Relaxed structures from a DFT study of Co on Ga's site in Ga2O3 (C2/m)

They can include metastable forms and reference structures, such as a clean host or a free molecule. Learned potentials proposed many of the starting structures, and made any amorphous part.

A periodic cell (CoGa67O102), relaxed in HSE06:
170
Lattice="-3.3507 -4.5598 -11.2842 -1.3888 -12.1593 5.641 -10.8679 6.0797 -5.6454" pbc="T T T"
Ga -13.524 1.519 -15.271
O -13.073 -4.557 -13.491
O -13.066 -1.521 -13.494
O -13.075 1.515 -13.494
Ga -10.177 -3.035 -12.949
Ga -10.176 0.006 -12.95
O -9.193 -4.556 -12.654
O -9.187 -1.515 -12.661
Ga -13.407 -6.078 -12.332
Ga -13.412 -3.038 -12.333
Ga -13.414 -0.004 -12.336
O -11.517 0.001 -11.652
O -11.521 -6.077 -11.648
O -5.392 -4.561 -11.65
O -11.516 -3.041 -11.649
O -13.571 -7.598 -10.923
O -7.447 -6.082 -10.911
O -13.57 -4.558 -10.924
O -7.441 -3.038 -10.924
O -13.567 -1.521 -10.925
Ga -11.676 -10.632 -10.237
Ga -11.684 -7.599 -10.236
Ga -5.556 -6.079 -10.245
Ga -11.676 -4.565 -10.237
Ga -5.557 -3.04 -10.239
Ga -11.677 -1.523 -10.243
Ga -11.677 1.519 -10.248
O -9.774 -7.6 -9.93
O -3.644 -6.08 -9.915
O -9.76 -4.576 -9.894
O -9.764 -1.525 -9.914
O -9.76 1.522 -9.92
Ga -8.776 -9.098 -9.588
Ga -8.777 -6.102 -9.588
Ga -8.779 -3.048 -9.623
Ga -8.779 -0.003 -9.625
O -12.017 -12.155 -9.085
O -12.016 -9.115 -9.073
O -5.896 -7.601 -9.095
O -12.016 -6.083 -9.073
O -5.9 -4.562 -9.08
O -12.016 -3.043 -9.083
O -5.895 -1.518 -9.081
O -12.014 -0.001 -9.086
O -12.022 3.036 -9.089
O -8.318 -12.145 -7.851
O -8.332 -9.06 -7.805
O -8.332 -6.14 -7.804
O -8.319 -3.054 -7.848
O -8.325 -0.005 -7.849
Ga -5.438 -13.679 -7.307
Ga -5.437 -10.636 -7.306
Ga -11.53 -9.107 -7.302
Ga -5.472 -7.601 -7.318
Ga -11.53 -6.092 -7.301
Ga -5.437 -4.563 -7.305
Ga -11.561 -3.044 -7.308
Ga -5.436 -1.521 -7.306
Ga -11.563 -0.002 -7.309
Ga -11.567 3.038 -7.313
O -4.452 -12.158 -7.015
O -10.569 -10.64 -7.014
O -4.462 -9.109 -7.015
O -10.524 -7.6 -7.016
O -4.463 -6.092 -7.014
O -10.568 -4.558 -7.013
O -4.45 -3.043 -7.015
O -10.575 -1.523 -7.018
O -10.576 1.519 -7.021
O -10.579 4.559 -7.02
Ga -8.665 -13.671 -6.695
Ga -8.661 -10.617 -6.699
Ga -8.66 -4.582 -6.697
Ga -2.533 -3.042 -6.694
Ga -8.663 -1.529 -6.692
Ga -8.665 1.518 -6.694
Co -8.656 -7.6 -6.601
O -6.78 -13.676 -6.01
O -6.78 -10.632 -6.007
O -12.897 -9.117 -6.019
O -6.825 -7.6 -6.027
O -12.896 -6.086 -6.018
O -6.779 -4.567 -6.004
O -6.778 -1.523 -6.007
O -6.779 1.521 -6.01
O -8.828 -12.149 -5.284
O -8.831 -9.07 -5.307
O -8.831 -6.129 -5.307
O -2.701 -4.562 -5.282
O -8.827 -3.05 -5.281
O -2.702 -1.521 -5.282
O -8.828 -0.002 -5.282
O -8.83 3.041 -5.284
Ga -6.946 -12.157 -4.601
Ga -6.943 -9.115 -4.604
Ga -13.074 -7.601 -4.607
Ga -6.941 -6.082 -4.603
Ga -6.944 -3.041 -4.596
Ga -6.942 0 -4.598
Ga -6.94 3.043 -4.6
O -5.034 -15.2 -4.274
O -5.035 -12.156 -4.273
O -5.033 -9.114 -4.278
O -11.167 -7.602 -4.274
O -5.031 -6.082 -4.276
O -11.15 -4.567 -4.278
O -5.031 -3.042 -4.271
O -11.157 -1.522 -4.274
O -5.029 0.001 -4.273
O -11.159 1.518 -4.277
Ga -4.048 -13.678 -3.984
Ga -4.046 -10.637 -3.984
Ga -10.17 -9.112 -3.992
Ga -4.04 -7.599 -3.98
Ga -10.17 -6.092 -3.992
Ga -4.042 -4.56 -3.98
Ga -10.169 -3.043 -3.983
Ga -4.043 -1.52 -3.98
Ga -10.17 -0.001 -3.984
Ga -10.173 3.039 -3.985
O -7.295 -10.632 -3.446
O -7.278 -7.599 -3.443
O -7.293 -4.567 -3.442
O -7.282 -1.519 -3.438
O -7.279 1.523 -3.441
O -3.594 -13.68 -2.21
O -3.59 -10.637 -2.21
O -9.712 -9.119 -2.215
O -3.587 -7.598 -2.206
O -9.714 -6.082 -2.215
O -3.592 -4.561 -2.203
O -9.717 -3.04 -2.207
O -3.593 -1.519 -2.202
O -3.589 1.523 -2.206
Ga -6.829 -10.639 -1.67
Ga -6.826 -7.601 -1.667
Ga -6.83 -4.562 -1.665
Ga -6.827 -1.519 -1.66
O -5.839 -12.158 -1.38
O -5.839 -9.121 -1.378
O -5.842 -6.081 -1.372
O -11.968 -4.561 -1.378
O -5.843 -3.042 -1.382
Ga -3.922 -12.159 -1.054
Ga -10.054 -7.6 -1.051
Ga -10.056 -4.562 -1.052
Ga -3.926 -9.12 -1.049
Ga -3.931 -6.079 -1.043
Ga -3.934 -3.04 -1.04
Ga -3.932 0.002 -1.044
O -2.036 -9.122 -0.366
O -8.165 -7.597 -0.366
O -2.038 -6.081 -0.365
O -8.171 -4.562 -0.365
O -2.041 -3.041 -0.371
O -4.087 -10.642 0.358
O -4.089 -7.601 0.36
O -10.218 -6.078 0.358
O -4.095 -4.56 0.373
Ga -2.197 -10.643 1.039
Ga -2.201 -7.601 1.045
Ga -2.203 -4.562 1.039
O -6.415 -9.115 1.368
O -6.409 -6.064 1.389
Ga -5.429 -10.638 1.658
Ga -5.43 -7.592 1.659
O -2.544 -12.16 2.199
O -2.538 -9.123 2.2
O -2.547 -6.08 2.203
Ga -2.089 -12.161 3.975

A periodic cell (CoGa67O102, net moment 4 μB), relaxed in HSE06:
170
Lattice="-3.3507 -4.5598 -11.2842 -1.3888 -12.1593 5.641 -10.8679 6.0797 -5.6454" pbc="T T T"
Ga -13.52 1.516 -15.273
O -13.071 -4.558 -13.492
O -13.07 -1.521 -13.492
O -13.072 1.513 -13.495
Ga -10.177 -3.038 -12.945
Ga -10.178 0.002 -12.944
O -9.188 -4.559 -12.665
O -9.188 -1.517 -12.657
Ga -13.404 -6.081 -12.337
Ga -13.413 -3.039 -12.334
Ga -13.415 -0.004 -12.335
O -11.519 -6.077 -11.653
O -5.385 -4.559 -11.656
O -11.523 -3.036 -11.652
O -11.524 -0.001 -11.651
O -13.563 -7.599 -10.928
O -7.439 -6.075 -10.937
O -13.572 -4.558 -10.924
O -7.437 -3.039 -10.928
O -13.575 -1.52 -10.925
Ga -11.671 -10.632 -10.239
Ga -11.677 -7.593 -10.244
Ga -5.554 -6.079 -10.247
Ga -11.684 -4.555 -10.241
Ga -5.548 -3.041 -10.245
Ga -11.686 -1.519 -10.242
Ga -11.685 1.515 -10.242
O -9.767 -7.58 -9.922
O -3.641 -6.083 -9.918
O -9.775 -4.546 -9.93
O -9.776 -1.517 -9.916
O -9.782 1.508 -9.904
Ga -8.779 -9.086 -9.595
Ga -8.776 -6.06 -9.63
Ga -8.781 -3.033 -9.634
Ga -8.782 -0.004 -9.619
O -12.014 -12.151 -9.081
O -12.008 -9.11 -9.078
O -5.898 -7.6 -9.091
O -12.012 -6.079 -9.078
O -5.881 -4.559 -9.089
O -12.029 -3.037 -9.083
O -5.884 -1.526 -9.08
O -12.034 -0.002 -9.081
O -12.022 3.037 -9.086
O -8.289 -6.03 -7.88
O -8.316 -3.018 -7.862
O -8.324 -12.138 -7.837
O -8.347 -9.058 -7.797
O -8.324 0.005 -7.845
Ga -5.438 -10.643 -7.301
Ga -11.542 -9.114 -7.305
Ga -5.465 -7.604 -7.314
Ga -11.538 -6.077 -7.307
Ga -5.438 -4.564 -7.312
Ga -11.565 -3.035 -7.311
Ga -5.433 -1.525 -7.305
Ga -11.569 0.003 -7.308
Ga -11.565 3.04 -7.31
O -4.446 -12.161 -7.018
O -10.576 -10.641 -7.008
O -4.462 -9.114 -7.014
O -10.531 -7.597 -7.013
O -4.465 -6.092 -7.013
O -10.568 -4.549 -7.025
O -4.447 -3.046 -7.015
O -10.578 -1.515 -7.018
O -10.579 1.52 -7.015
O -10.574 4.558 -7.021
Ga -8.664 -13.672 -6.69
Ga -8.671 -10.625 -6.653
Ga -8.649 -4.551 -6.731
Ga -2.533 -3.043 -6.695
Ga -8.664 -1.514 -6.691
Ga -8.665 1.52 -6.681
Co -8.667 -7.578 -6.647
O -6.773 -13.681 -6.009
O -6.772 -10.647 -6
O -12.897 -9.117 -6.017
O -6.819 -7.606 -6.016
O -12.891 -6.085 -6.017
O -6.775 -4.558 -6.007
O -6.775 -1.518 -6.007
O -6.774 1.52 -5.998
O -8.827 -12.173 -5.272
O -8.83 -6.12 -5.336
O -2.703 -4.56 -5.282
O -8.826 -3.044 -5.291
O -2.695 -1.522 -5.283
O -8.828 0.001 -5.279
O -8.826 3.041 -5.275
O -8.824 -9.193 -5.234
Ga -6.936 -12.167 -4.594
Ga -6.957 -9.138 -4.581
Ga -13.066 -7.606 -4.605
Ga -6.938 -6.084 -4.609
Ga -6.942 -3.041 -4.604
Ga -6.938 0.002 -4.595
Ga -6.937 3.044 -4.592
O -5.023 -15.201 -4.279
O -5.024 -12.163 -4.274
O -5.038 -9.118 -4.273
O -11.153 -7.616 -4.28
O -5.032 -6.082 -4.275
O -11.142 -4.573 -4.286
O -5.031 -3.04 -4.271
O -11.157 -1.525 -4.275
O -5.025 0.004 -4.271
O -11.161 1.517 -4.273
Ga -4.036 -13.682 -3.985
Ga -4.048 -10.638 -3.982
Ga -10.174 -9.139 -3.968
Ga -4.045 -7.602 -3.978
Ga -10.164 -6.1 -3.999
Ga -4.043 -4.56 -3.98
Ga -10.165 -3.046 -3.99
Ga -4.04 -1.519 -3.987
Ga -10.172 -0.003 -3.983
Ga -10.173 3.037 -3.983
O -7.297 -4.57 -3.45
O -7.266 -10.658 -3.423
O -7.284 -7.599 -3.443
O -7.283 -1.521 -3.442
O -7.279 1.523 -3.437
O -3.583 -13.683 -2.21
O -3.588 -10.639 -2.207
O -9.712 -9.122 -2.196
O -3.591 -7.599 -2.202
O -9.708 -6.086 -2.221
O -3.593 -4.562 -2.202
O -9.711 -3.041 -2.214
O -3.584 -1.52 -2.213
O -3.582 1.527 -2.208
Ga -6.817 -10.648 -1.65
Ga -6.826 -7.603 -1.666
Ga -6.828 -4.563 -1.673
Ga -6.825 -1.519 -1.667
O -5.83 -12.168 -1.366
O -5.837 -9.121 -1.371
O -5.842 -6.081 -1.373
O -11.959 -4.562 -1.383
O -5.842 -3.043 -1.384
Ga -3.917 -12.163 -1.053
Ga -10.048 -4.563 -1.058
Ga -3.923 0.003 -1.055
Ga -3.925 -9.121 -1.045
Ga -10.051 -7.598 -1.046
Ga -3.932 -6.08 -1.04
Ga -3.93 -3.037 -1.049
O -2.036 -9.121 -0.364
O -8.161 -7.596 -0.362
O -2.042 -6.079 -0.361
O -8.165 -4.561 -0.369
O -2.04 -3.041 -0.369
O -4.083 -10.642 0.36
O -4.09 -7.599 0.366
O -10.212 -6.079 0.356
O -4.096 -4.555 0.374
Ga -2.193 -10.643 1.04
Ga -2.202 -7.6 1.048
Ga -2.204 -4.561 1.042
O -6.411 -9.109 1.375
O -6.405 -6.056 1.392
Ga -5.426 -10.633 1.658
Ga -5.427 -7.585 1.671
O -2.532 -12.162 2.196
O -2.534 -9.125 2.201
O -2.549 -6.079 2.208
Ga -2.081 -12.161 3.973
Ga -2.081 -9.123 3.978

A periodic cell (CoGa67O102, charge -1, net moment 3 μB), relaxed in HSE06:
170
Lattice="-3.3507 -4.5598 -11.2842 -1.3888 -12.1593 5.641 -10.8679 6.0797 -5.6454" pbc="T T T"
Ga -13.52 1.518 -15.268
O -13.072 -4.559 -13.495
O -13.071 -1.523 -13.493
O -13.07 1.513 -13.491
Ga -10.185 -3.041 -12.948
Ga -10.185 0 -12.948
O -9.19 -4.557 -12.665
O -9.2 -1.523 -12.657
Ga -13.406 -6.082 -12.337
Ga -13.424 -3.04 -12.335
Ga -13.423 -0.005 -12.334
O -11.521 -6.079 -11.657
O -5.385 -4.557 -11.652
O -11.531 -3.039 -11.655
O -11.53 -0.006 -11.652
O -13.562 -7.6 -10.929
O -7.44 -6.074 -10.928
O -13.577 -4.558 -10.928
O -7.443 -3.044 -10.917
O -13.583 -1.52 -10.926
Ga -11.681 -10.64 -10.24
Ga -11.667 -7.6 -10.235
Ga -5.556 -6.077 -10.236
Ga -11.686 -4.559 -10.244
Ga -5.544 -3.034 -10.243
Ga -11.691 -1.52 -10.245
Ga -11.687 1.518 -10.245
O -9.758 -7.597 -9.916
O -3.639 -6.08 -9.919
O -9.78 -4.556 -9.937
O -9.78 -1.523 -9.915
O -9.787 1.509 -9.904
Ga -8.774 -9.123 -9.594
Ga -8.774 -6.071 -9.601
Ga -8.789 -3.044 -9.619
Ga -8.785 -0.005 -9.627
O -12.029 -12.163 -9.083
O -12.028 -9.123 -9.086
O -5.884 -7.599 -9.087
O -12.029 -6.075 -9.089
O -5.863 -4.548 -9.09
O -12.033 -3.037 -9.086
O -5.879 -1.52 -9.078
O -12.037 -0.001 -9.085
O -12.023 3.042 -9.086
O -8.255 -9.204 -7.871
O -8.244 -5.984 -7.883
O -8.331 -12.177 -7.841
O -8.328 -3.019 -7.849
O -8.333 0.003 -7.849
Ga -5.437 -13.68 -7.305
Ga -5.447 -10.641 -7.305
Ga -11.547 -9.111 -7.309
Ga -5.483 -7.6 -7.297
Ga -11.545 -6.088 -7.312
Ga -5.443 -4.559 -7.307
Ga -11.568 -3.039 -7.312
Ga -5.429 -1.52 -7.303
Ga -11.573 0.001 -7.313
Ga -11.569 3.04 -7.311
O -4.447 -12.161 -7.021
O -10.587 -10.647 -7.018
O -4.464 -9.115 -7.023
O -10.577 -7.599 -7.044
O -4.463 -6.086 -7.022
O -10.582 -4.552 -7.024
O -4.442 -3.04 -7.018
O -10.586 -1.516 -7.021
O -10.585 1.519 -7.018
O -10.58 4.559 -7.018
Ga -8.673 -13.679 -6.679
Ga -8.662 -10.623 -6.691
Co -8.654 -7.598 -6.656
Ga -8.656 -4.574 -6.7
Ga -2.533 -3.042 -6.689
Ga -8.669 -1.519 -6.688
Ga -8.67 1.519 -6.691
O -6.772 -13.691 -6.004
O -6.759 -10.674 -5.992
O -12.905 -9.125 -6.011
O -6.771 -7.601 -5.969
O -12.901 -6.076 -6.011
O -6.757 -4.525 -5.995
O -6.771 -1.505 -6.007
O -6.776 1.52 -6.005
O -8.83 -12.19 -5.274
O -8.819 -5.98 -5.251
O -2.708 -4.561 -5.28
O -8.826 -3.013 -5.283
O -2.693 -1.518 -5.28
O -8.832 0.006 -5.282
O -8.833 3.037 -5.279
O -8.82 -9.232 -5.238
Ga -6.937 -12.156 -4.597
Ga -6.965 -9.118 -4.604
Ga -13.055 -7.601 -4.608
Ga -6.963 -6.082 -4.607
Ga -6.937 -3.04 -4.602
Ga -6.938 0 -4.601
Ga -6.944 3.039 -4.598
O -5.016 -15.197 -4.275
O -5.019 -12.166 -4.267
O -5.039 -9.12 -4.261
O -11.145 -7.603 -4.274
O -5.039 -6.075 -4.264
O -11.167 -4.556 -4.266
O -5.022 -3.027 -4.269
O -11.157 -1.524 -4.279
O -5.024 0.005 -4.268
O -11.16 1.517 -4.28
Ga -4.028 -13.68 -3.981
Ga -4.049 -10.637 -3.979
Ga -10.165 -9.135 -3.988
Ga -4.058 -7.597 -3.98
Ga -10.159 -6.074 -3.992
Ga -4.052 -4.557 -3.98
Ga -10.165 -3.043 -3.991
Ga -4.031 -1.513 -3.979
Ga -10.176 -0.002 -3.986
Ga -10.177 3.037 -3.983
O -7.258 -10.651 -3.424
O -7.302 -7.599 -3.428
O -7.263 -4.547 -3.43
O -7.277 -1.515 -3.441
O -7.284 1.518 -3.441
O -3.578 -13.681 -2.204
O -3.589 -10.636 -2.203
O -9.728 -9.123 -2.203
O -3.592 -7.596 -2.204
O -9.723 -6.08 -2.206
O -3.589 -4.556 -2.206
O -9.714 -3.04 -2.213
O -3.582 -1.516 -2.204
O -3.588 1.519 -2.199
Ga -6.816 -10.643 -1.656
Ga -6.829 -7.599 -1.664
Ga -6.818 -4.557 -1.66
Ga -6.824 -1.518 -1.665
O -5.827 -12.162 -1.362
O -5.838 -9.116 -1.362
O -5.838 -6.082 -1.372
O -11.964 -4.56 -1.377
O -5.835 -3.034 -1.372
Ga -10.057 -7.6 -1.054
Ga -10.05 -4.559 -1.053
Ga -3.916 -12.16 -1.047
Ga -3.929 -9.115 -1.044
Ga -3.93 -6.075 -1.042
Ga -3.927 -3.036 -1.039
Ga -3.928 -0.001 -1.04
O -2.042 -9.115 -0.365
O -8.171 -7.604 -0.366
O -2.042 -6.081 -0.368
O -8.165 -4.559 -0.368
O -2.038 -3.039 -0.366
O -4.088 -10.637 0.367
O -4.093 -7.599 0.368
O -10.218 -6.082 0.359
O -4.092 -4.56 0.359
Ga -2.2 -10.641 1.044
Ga -2.202 -7.604 1.043
Ga -2.209 -4.561 1.049
O -6.421 -9.117 1.373
O -6.425 -6.081 1.356
Ga -5.429 -10.633 1.667
Ga -5.435 -7.593 1.671
O -2.54 -12.163 2.201
O -2.545 -9.122 2.204
O -2.523 -6.089 2.197
Ga -2.084 -12.159 3.976
